Calculated properties

rock-salt YSb in Fm-3m was studied in r²SCAN, where its volumetric mass density equals 5.84 g/cm3, its E_compound − E_competing phases equals -309 meV/atom, its cohesive energy equals 4.73 eV per atom and its DOS(E_F) equals 0.11 per eV per atom. Measurements on it find a density of 5.97 g/cm³ (cubic) and a cohesive energy of 911 kJ/mol (heats of formation).

Within r²SCAN, tetragonal Nd4 Sb1 Te3 in I4/mmm, #139 is found to have a formation energy per atom of -1.6 eV per atom.